According to HSE06, CuMnBr5 (C2/c, monoclinic) has a sizes of the largest moments within atomic spheres (Mn) of 4.04 μB, a sizes of the largest moments within atomic spheres (Cu) of 0.56 μB and a sizes of the largest moments within atomic spheres (Br) of 0.15 μB.

According to HSE06, Ag2FeTeO6 (P2_1/c, monoclinic) has a sizes of the largest moments within atomic spheres (Fe) of 4.02 μB, a sizes of the largest moments within atomic spheres (Ag) of 0.25 μB and a sizes of the largest moments within atomic spheres (O) of 0.21 μB.

According to HSE06, BaFe2F7 (P2_1/c, monoclinic) has a sizes of the largest moments within atomic spheres (Fe) of 4.08 μB and a sizes of the largest moments within atomic spheres (F) of 0.10 μB.

At the HSE06 level, LuPa2O6 (Immm) shows a sizes of the largest moments within atomic spheres (Pa) of 0.40 μB.

According to HSE06, V2OF5 (P1, triclinic) has a sizes of the largest moments within atomic spheres (V) of 1.49 μB and a sizes of the largest moments within atomic spheres (O) of 0.16 μB.

At the HSE06 level, Na4Ag3Br8 (C2/m, monoclinic) shows a sizes of the largest moments within atomic spheres (Ag) of 0.11 μB.

According to HSE06, Ba4La2Cu6O13 (Fmmm, orthorhombic) has a sizes of the largest moments within atomic spheres (Cu) of 0.68 μB.

At the HSE06 level, Cr3Cl5F (Cmmm, orthorhombic) shows a sizes of the largest moments within atomic spheres (Cr) of 3.45 μB.

According to HSE06, Ba3AgTa2O9 (C2/m) has a sizes of the largest moments within atomic spheres (Ag) of 0.54 μB and a sizes of the largest moments within atomic spheres (O) of 0.12 μB.

At the HSE06 level, Rb3Ce(AsO4)2 (P-3m1, trigonal) shows a sizes of the largest moments within atomic spheres (Ce) of 0.94 μB.

At the HSE06 level, CuMg7O8 (P4/mmm, tetragonal) shows a sizes of the largest moments within atomic spheres (Cu) of 0.78 μB.

According to HSE06, Zr3TiN4 (Pm-3m, cubic) has a sizes of the largest moments within atomic spheres (Ti) of 0.67 μB.

According to HSE06, PdRhIrO6 (P-31c) has a sizes of the largest moments within atomic spheres (Ir) of 0.81 μB, a sizes of the largest moments within atomic spheres (Pd) of 0.47 μB, a sizes of the largest moments within atomic spheres (Rh) of 0.26 μB and a sizes of the largest moments within atomic spheres (O) of 0.17 μB.

According to HSE06, monoclinic Nd4Ni3O10 (P2_1/c, monoclinic) (remark: 4f moments left out) has a sizes of the largest moments within atomic spheres (Ni) of 1.42 μB.

At the HSE06 level, ZnInTiF6 (C2/c, monoclinic) shows a sizes of the largest moments within atomic spheres (Ti) of 0.73 μB.

According to HSE06, TiICl2 (Amm2, orthorhombic) has a sizes of the largest moments within atomic spheres (Ti) of 0.74 μB.